* PdPrSb2 (#129), (101) surface plane: DFT (r2SCAN) surface energy σ 0.78 J m-2
* ReCaB4 (#55): DFT (r2SCAN) volume per atom 10.3 Å3/atom
* TiMgLa2O6 (#148): hybrid DFT (HSE06) calculated energy gap 4.97 eV
* AgCuHgSnSe4 (I-4), (101) surface: r2SCAN+rVV10 surface energy σ 0.42 J m-2
* Cd2MgTe3 (#119), (110) surface plane: r2SCAN+rVV10 surface energy σ 0.49 J m-2
* TiIr (Cmmm): DFT (r2SCAN) total magnetic moment per atom 0.00 μB/atom
* SnRh4Sb (#63): DFT (r2SCAN) volume per atom 15.9 Å3/atom
* Zr4SnS8 (R-3m): hybrid DFT (HSE06) calculated energy gap 0.00 eV
* Sn4Zr11FeO32 (#1): DFT (r2SCAN) density 6.03 g/cm3, E_compound − E_competing phases 50 meV/atom, cohesion energy 6.65 eV/atom
* Sn3Be8ReSi4P16 (#82): hybrid DFT (HSE06) calculated energy gap 1.10 eV
* NbIn7Se20 (#1), (100) surface plane: r2SCAN+rVV10 surface energy σ 0.24 J m-2
* TiZr3Hf2 (#187), (0001) surface plane, slab: large: RPBE E_ads(H) from RPBE -1.00 eV, energy of adsorption of OH (GGA-RPBE) -2.35 eV, RPBE-calculated ΔE_ads(H) − ΔE_ads(OH) 1.35 eV